First-principles data

* AlCuSeS (Pna2$_{1}$, no. 33): HSE calculated band gap 2.82 eV
* MoY$_{3}$N$_{5}$ (P2$_{1}$/m, no. 11): HSE energy of formation -1.32 eV per atom
* MnGeBO$_{5}$ (Pnma, no. 62): r2SCAN+U volume 10.3 Å³ per atom
* CrMgC$_{2}$O$_{6}$ (P$\bar{1}$, no. 2): r2SCAN+U+rVV10 energy of formation -1.93 eV per atom
* BiCdLi (Pnma, no. 62), (201) facet: r2SCAN+rVV10 surface energy 0.41 J/m²
* In$_{2}$RuMnSc$_{4}$ (P4/mmm, no. 123): r²SCAN volume 20.2 Å³ per atom
* Sc$_{5}$C$_{2}$ (I4$_{1}$/a, no. 88): r²SCAN volume 18.7 Å³ per atom
* copper orthoborate (Cu$_{3}$(BO$_{3}$)$_{2}$) (C2/m, no. 12): r2SCAN+U net moment 0.00 μB per atom